Simulation summary

When Y3Ir2PdIn3 (P-62m) is calculated with r2SCAN, the EFG tensor eigenvalue Vzz for In is 3.02 ×10²¹ V/m², the In quadrupolar asymmetry parameter ηQ is 0.09, the magnitude of CQ(In) is 56.4 MHz and the highest-frequency In NQR line is 9.40 MHz.